Computed values

HSE06 with spin-orbit coupling predicts that trigonal Sb2 Se1 in P3̄m1, no. 164 has an E_inv (HSE06, negative for inverted bands) of -1.08 eV.
HSE06 with spin-orbit coupling predicts that tetragonal F1 Sb1 Se2 Sr1 in P4/nmm, no. 129 has an E_inv (HSE06, negative for inverted bands) of 4.18 eV, an energy gap E_g from HSE06 with spin-orbit interaction of 0.02 eV and a HSE06 topological band gap of 0.00 eV.
HSE06 with spin-orbit coupling gives monoclinic ordered Sr₀.₅Ca₀.₅In₂SbAs in P2₁/m, no. 11 an E_inv (HSE06, negative for inverted bands) of 0.11 eV and an energy gap E_g from HSE06 with spin-orbit interaction of 0.11 eV.
HSE06 with spin-orbit coupling gives orthorhombic O1 Sn2 in Imma, no. 74 an E_inv (HSE06, negative for inverted bands) of -0.31 eV.